{"compound": "Sr2Pd3P3", "space_group": "Immm", "system": "(116) surface, ending in 2 P over Pd", "method": "r2SCAN", "scalar surface stress ½ Tr f (positive if tensile) [N/m]": 0.6}
{"compound": "Mg4TeSe2S(114)", "space_group": "P-4m2, no. 115", "system": "terminated by Mg2Se over TeS", "method": "r²SCAN+rVV10", "scalar surface stress ½ Tr f (positive if tensile) [N/m]": 0.1}
{"compound": "hcp holmium(10-11)", "space_group": "P63/mmc, no. 194", "system": "terminated by Ho over Ho", "method": "r2SCAN", "scalar surface stress ½ Tr f (positive if tensile) [N/m]": 0.5}
{"compound": "NaCl-type yttrium monotelluride(111)", "system": "terminated by a half layer of Y over Te", "method": "r²SCAN+rVV10", "scalar surface stress ½ Tr f (positive if tensile) [N/m]": 0.1}
{"compound": "Mg3RuPd2Sn3(10-10)", "space_group": "P-62m, no. 189", "system": "terminated by Mg over Pd", "method": "r2SCAN", "scalar surface stress ½ Tr f (positive if tensile) [N/m]": 1.7}
{"compound": "MnSn3(100)", "space_group": "Cmce, no. 64", "system": "terminated by 2 Sn over Mn", "method": "r2SCAN", "scalar surface stress ½ Tr f (positive if tensile) [N/m]": -0.3}
{"compound": "CeMgTl", "space_group": "P-62m", "system": "(10-10) surface, ending in Ce over Tl", "method": "r2SCAN", "scalar surface stress ½ Tr f (positive if tensile) [N/m]": 0.9}
{"compound": "2H-silver nickelate(10-11)", "space_group": "P63/mmc, no. 194", "system": "terminated by a half layer of Ni over O", "method": "r2SCAN", "scalar surface stress ½ Tr f (positive if tensile) [N/m]": 1.3}
{"compound": "bcc iron(100)", "system": "terminated by Fe over Fe", "method": "r2SCAN", "scalar surface stress ½ Tr f (positive if tensile) [N/m]": 2.2}
{"compound": "Y3Pt(010)", "space_group": "Pnma, no. 62", "system": "terminated by Y over YPt", "method": "r2SCAN", "scalar surface stress ½ Tr f (positive if tensile) [N/m]": 0.3}
{"compound": "FeN2 (iron dinitride)", "space_group": "Pnnm, no. 58", "system": "(010)-oriented surface, terminated by N over Fe", "method": "r2SCAN", "scalar surface stress ½ Tr f (positive if tensile) [N/m]": -3.3}
{"compound": "Ba4Ti3O10(010)", "space_group": "Fmm2, no. 42", "system": "terminated by BaO over TiO2", "method": "r2SCAN", "scalar surface stress ½ Tr f (positive if tensile) [N/m]": 1.3}
{"compound": "InS (indium monosulfide)", "space_group": "I4/mmm, no. 139", "system": "(211)-oriented surface, terminated by S over In", "method": "r2SCAN", "scalar surface stress ½ Tr f (positive if tensile) [N/m]": 0.4}
{"compound": "hexagonal barium hydride(10-10)", "system": "terminated by a half layer of H over BaH", "method": "r2SCAN", "scalar surface stress ½ Tr f (positive if tensile) [N/m]": -0.2}
{"compound": "YPt2B2C (yttrium platinum borocarbide)", "space_group": "I4/mmm, no. 139", "system": "(101)-oriented surface, terminated by a half layer of Y over Pt", "method": "r2SCAN", "scalar surface stress ½ Tr f (positive if tensile) [N/m]": 1.5}
{"compound": "cubic GaV4Se8(100)", "system": "terminated by 4 Se over 2 V", "method": "r2SCAN", "scalar surface stress ½ Tr f (positive if tensile) [N/m]": 0.1}
{"compound": "L12 TaRh3", "space_group": "Pm-3m", "system": "(111) surface, ending in TaRh3 over TaRh3", "method": "r2SCAN", "scalar surface stress ½ Tr f (positive if tensile) [N/m]": 1.8}
{"compound": "La6As3PS2(11-2)", "space_group": "C2/m, no. 12", "system": "terminated by La6As3PS2 over La6As3PS2", "method": "r²SCAN+rVV10", "scalar surface stress ½ Tr f (positive if tensile) [N/m]": 1.1}
{"compound": "SmMn2Si2", "space_group": "I4/mmm", "system": "(101) surface, ending in half a plane of Sm over Mn", "method": "r2SCAN", "scalar surface stress ½ Tr f (positive if tensile) [N/m]": 0.1}
{"compound": "BaLaO(100)", "space_group": "P4/nmm, no. 129", "system": "terminated by a half layer of BaLaO over BaLaO", "method": "r²SCAN+rVV10", "scalar surface stress ½ Tr f (positive if tensile) [N/m]": 0.0}
{"compound": "Nb2Si", "space_group": "Pnma", "system": "(210) surface, ending in Si over Nb", "method": "r2SCAN", "scalar surface stress ½ Tr f (positive if tensile) [N/m]": 2.8}
{"compound": "BaAu2SbAs(010)", "space_group": "P21/m, no. 11", "system": "terminated by BaAu2SbAs over BaAu2SbAs", "method": "r²SCAN+rVV10", "scalar surface stress ½ Tr f (positive if tensile) [N/m]": 1.8}
{"compound": "LaPt3Ga4(001)", "space_group": "P4/mmm, no. 123", "system": "terminated by a half layer of La over Pt", "method": "r2SCAN", "scalar surface stress ½ Tr f (positive if tensile) [N/m]": -0.9}
{"compound": "BaCoS2(010)", "space_group": "P-1, no. 2", "system": "terminated by S over Ba", "method": "r2SCAN", "scalar surface stress ½ Tr f (positive if tensile) [N/m]": 0.7}
{"compound": "Ta2C", "space_group": "Pnma", "system": "(101) surface, ending in Ta over Ta and Ta", "method": "r2SCAN", "scalar surface stress ½ Tr f (positive if tensile) [N/m]": 2.5}
{"compound": "α-silver(II) fluoride(010)", "system": "terminated by F over Ag", "method": "r2SCAN", "scalar surface stress ½ Tr f (positive if tensile) [N/m]": -0.7}
{"compound": "HoFe4Al8", "space_group": "I4/mmm", "system": "(110) surface, ending in half a plane of Fe over 2 Al", "method": "r2SCAN", "scalar surface stress ½ Tr f (positive if tensile) [N/m]": 0.8}
{"compound": "škáchaite (CaCo(CO3)2)", "system": "(01-12)-oriented surface, terminated by a half layer of O over C, O, a half layer of O and CaCo", "method": "r²SCAN+U", "scalar surface stress ½ Tr f (positive if tensile) [N/m]": 0.6}
{"compound": "TmMo6Se8 Chevrel phase(11-20)", "system": "terminated by Se over Se and Mo", "method": "r2SCAN", "scalar surface stress ½ Tr f (positive if tensile) [N/m]": 1.2}
{"compound": "Mg8Ir2Au(112)", "space_group": "C2/m, no. 12", "system": "terminated by Mg over Mg6Ir2Au", "method": "r2SCAN", "scalar surface stress ½ Tr f (positive if tensile) [N/m]": 0.7}
{"compound": "spinel-type Fe2AlO4(110)", "system": "terminated by a half layer of FeO2 over FeAlO2", "method": "r2SCAN", "scalar surface stress ½ Tr f (positive if tensile) [N/m]": 3.7}
{"compound": "LaAuSe2(110)", "space_group": "Pbcm, no. 57", "system": "terminated by 2 Se over LaSe", "method": "r²SCAN+rVV10", "scalar surface stress ½ Tr f (positive if tensile) [N/m]": 0.1}